We ran r2SCAN+rVV10 on a P4mm PbTiO3(001) ferroelectric capacitor with VO2-terminated SrVO3(001) top and bottom electrodes in short circuit (17 cation planes thick, ending in PbO, cubic perovskite SrVO3 strained to fit the film, abrupt single-domain model, at the interface that the polarization points away from) (remark: not checked against measurements) and found that its surface density of contacts between the film's Pb and the electrode's Sr is 6.6 per nm², its minimum d(Pb–Sr) across the interface (film Pb, electrode Sr) is 3.99 Å and its avg. contact length, film Pb to electrode Sr is 3.99 Å.